1. DySnSbO6 (P312), Ga on Sn's site: r²SCAN, against HSE06's band edges (remark: 4f levels left out) dopant acceptor ionization energy EA − EV 1.48 eV
2. AgCdGaTe₃ (I4̄2d, no. 122), Zn substitutional on Ga: a hydrogen-like model (on r²SCAN's band mass) (remark: a hydrogen-like estimate) dopant acceptor ionization energy EA − EV 0.04 eV, deepest defect level measured from the nearest band edge 0.04 eV
3. wurtzite GaN (P63mc), C on N's site: r²SCAN+rVV10, against HSE06's band edges dopant acceptor ionization energy EA − EV 0.96 eV, deepest defect level measured from the nearest band edge 0.96 eV